At the r²SCAN level, a (0 0 1)-oriented surface of monoclinic La4YTe7 (space group Cm, No. 8) shows a molecular H2O adsorption energy (DFT, r2SCAN) of -1.04 eV.
According to r²SCAN, a (1 1 2)-oriented surface of tetragonal Ba2In7Ge (space group P-4m2, No. 115) has a molecular H2O adsorption energy (DFT, r2SCAN) of -0.66 eV.
According to r²SCAN, a (1 1 1)-oriented surface of L12-ordered NiPd3 has a molecular H2O adsorption energy (DFT, r2SCAN) of -0.56 eV.
At the r²SCAN level, a (1 1 1)-oriented surface of cubic Li2PdSb (space group F-43m, No. 216) shows a molecular H2O adsorption energy (DFT, r2SCAN) of -0.65 eV.
According to r²SCAN, the (130) surface of Ir3Ge2 (space group Cmcm) has a molecular H2O adsorption energy (DFT, r2SCAN) of -0.84 eV.
According to r²SCAN, a (11-22)-oriented surface of Ta2Ni3Si Laves phase has a molecular H2O adsorption energy (DFT, r2SCAN) of -1.10 eV.
According to r²SCAN, the (10-11) surface of Ca2Fe2Ni15 (space group R-3m) has a molecular H2O adsorption energy (DFT, r2SCAN) of -0.87 eV.
At the r²SCAN level, the (110) surface of Ti2WGa (space group Fm-3m) shows a molecular H2O adsorption energy (DFT, r2SCAN) of -0.90 eV.
At the r²SCAN level, the (101) surface of ErMnSi (space group Pnma) shows a molecular H2O adsorption energy (DFT, r2SCAN) of -1.02 eV.
According to r²SCAN, the (211) surface of Ta3In (space group Pm-3n) has a molecular H2O adsorption energy (DFT, r2SCAN) of -1.15 eV.
According to r²SCAN, a (1 3 0)-oriented surface of orthorhombic Nb4SiC2 (space group Cmcm, No. 63) has a molecular H2O adsorption energy (DFT, r2SCAN) of -0.76 eV.
At the r²SCAN level, a (0 1 0)-oriented surface of orthorhombic Pr3Ni (space group Pnma, No. 62) shows a molecular H2O adsorption energy (DFT, r2SCAN) of -0.88 eV.
At the r²SCAN level, a (1 1 0)-oriented surface of AuCu3-type PrSn3 shows a molecular H2O adsorption energy (DFT, r2SCAN) of -0.74 eV.
At the r²SCAN level, a (2 1 0)-oriented surface of epsilon-Ti2N shows a molecular H2O adsorption energy (DFT, r2SCAN) of -1.34 eV.
According to r²SCAN, a (0 0 1)-oriented surface of orthorhombic Ta5MnRu6 (space group Immm, No. 71) has a molecular H2O adsorption energy (DFT, r2SCAN) of -1.09 eV.
At the r²SCAN level, a (2 0 1)-oriented surface of monoclinic Pd8Ge2P (space group C2/m, No. 12) shows a molecular H2O adsorption energy (DFT, r2SCAN) of -0.50 eV.
At the r²SCAN level, a (1 0 0)-oriented surface of monoclinic TiPd3In (space group C2/c, No. 15) shows a molecular H2O adsorption energy (DFT, r2SCAN) of -1.02 eV.
According to r²SCAN, the (110) surface of HfZrTc2 (space group Fm-3m) has a molecular H2O adsorption energy (DFT, r2SCAN) of -0.69 eV.
At the r²SCAN level, a (1 3 1)-oriented surface of orthorhombic MnNi5 (space group Cmmm, No. 65) shows a molecular H2O adsorption energy (DFT, r2SCAN) of -0.56 eV.
According to r²SCAN, a (0 1 0)-oriented surface of orthorhombic Ta3GaC (space group Cmcm, No. 63) has a molecular H2O adsorption energy (DFT, r2SCAN) of -0.75 eV.
According to r²SCAN, a (0 0 1)-oriented surface of monoclinic Sc3SbTe3 (space group P21/m, No. 11) has a molecular H2O adsorption energy (DFT, r2SCAN) of -0.92 eV.
According to r²SCAN, a (1 1 0)-oriented surface of tetragonal PdTl2 (space group I4/mcm, No. 140) has a molecular H2O adsorption energy (DFT, r2SCAN) of -0.24 eV.
According to r²SCAN, the (0001) surface of FeCo3Ni3 (space group P63/m) has a molecular H2O adsorption energy (DFT, r2SCAN) of -0.49 eV.
At the r²SCAN level, a (1 0 0)-oriented surface of orthorhombic La5Sn2Te2 (space group Cmce, No. 64) shows a molecular H2O adsorption energy (DFT, r2SCAN) of -0.77 eV.
According to r²SCAN, the (001) surface of Nb2Se (space group C2/m) has a molecular H2O adsorption energy (DFT, r2SCAN) of -0.64 eV.
At the r²SCAN level, a (1 1 2)-oriented surface of orthorhombic NpRuGa2 (space group Cmcm, No. 63) shows a molecular H2O adsorption energy (DFT, r2SCAN) of -0.91 eV.
According to r²SCAN, a (1 1 0)-oriented surface of tetragonal Zr3Sb (space group I-4, No. 82) has a molecular H2O adsorption energy (DFT, r2SCAN) of -0.96 eV.
At the r²SCAN level, a (1 3 1)-oriented surface of orthorhombic FeCoB (space group Fmmm, No. 69) shows a molecular H2O adsorption energy (DFT, r2SCAN) of -0.64 eV.
At the r²SCAN level, a (2 1 0)-oriented surface of orthorhombic ZrPtZn (space group Pnma, No. 62) shows a molecular H2O adsorption energy (DFT, r2SCAN) of -1.07 eV.
According to r²SCAN, a (1 0 0)-oriented surface of monoclinic Ti5VC4 (space group C2/m, No. 12) has a molecular H2O adsorption energy (DFT, r2SCAN) of -0.89 eV.
At the r²SCAN level, a (0 4 1)-oriented surface of orthorhombic Rh5Ge3 (space group Pbam, No. 55) shows a molecular H2O adsorption energy (DFT, r2SCAN) of -0.62 eV.
According to r²SCAN, a (1 0 0)-oriented surface of cubic Ta4C3N (space group Pm-3m, No. 221) has a molecular H2O adsorption energy (DFT, r2SCAN) of -0.76 eV.